Q: What does DFT (r2SCAN) give for the Ca/CdS (0001) interface?
A: The interface energy is -5.09 J/m².

Q: What does r2SCAN+rVV10 give for Fm-3m TbAs(100) on I4/mcm TiSb2(110)?
A: The work of separation is 1.00 J/m², the shortest distance across is 2.71 Å and the contact potential is -0.83 eV.

Task: estimate the r2SCAN with HSE06 band edges result for the PdCu₃/diamond (111) interface (remark: this method failed its lab check).
Answer: electron barrier 4.33 eV and hole barrier 0.96 eV

Task: estimate the r2SCAN+rVV10 result for FeGa₃ (101) (P4₂/mnm) covered by Ni₂Si (001) (Pnma) (remark: this method failed a lab check: work of separation).
Answer: work of separation 3.46 J/m²